crystal; system; method; transition-state C–Si bond length for the bond being broken [Å]; absolute value of the transition-state imaginary frequency, frozen slab [cm^-1]; q_Bader(ads) at the TS [e]; zero-point energy contribution to the forward activation barrier [eV]
reaction SiH3CH3* → CH3* + SiH3* on Si-terminated PtSi(011) (axes b < a < c) precovered with 3.8 CH3 per nm²; 1.58 nm² of surface per periodic cell; rev-vdW-DF2; 2.26; 287; -0.10; -0.05